Simulation summary

[r2SCAN+rVV10] Cs₃InSe₃ in C2/m: distance to the convex hull = 0.0 meV per atom, cohesion energy = 3.17 eV/atom, density = 4.38 g/cm³
[r²SCAN] Au₄HfY in P4/mmm: DOS at the Fermi level (SOC included) = 0.23 per eV per atom